Computed values

| Formula | Case | Method | Remark | Zirconium 3d5/2 core-level binding-energy shift relative to gas-phase CpZr(NMe2)3 Zr bonded to 3 N and 5 C [eV] |
|---|---|---|---|---|
| hydroxylated monoclinic ZrO2(001), with 7.5 bridging OH per nm² | Zr atom (in C9H17N2Zr; bonded to 2 N and 5 C, and to 3 O of the surface) of the adsorbed product of the step O-H* + ZrCp(NMe2)3 → O-Zr(C5H5)(NMe2)2* + HNMe2, coverage 0.93 per nm² | HSE06 ΔSCF on r2SCAN+rVV10 geometries | not checked against measurements; the product may have lower forms; less sure for a transition metal in a compound | 0.61 |